Calculated properties

[r2SCAN+rVV10] C32H32Br2N4Pd (space group P-1): energy of formation = -0.1 eV/atom
[r2SCAN] Ca₈Rh₃Pd₂ (space group Cmmm): reflectance (450 nm) = 46 %, reflectance (550 nm) = 54 %, reflectance (633 nm) = 58 %, reflectance (650 nm) = 58 %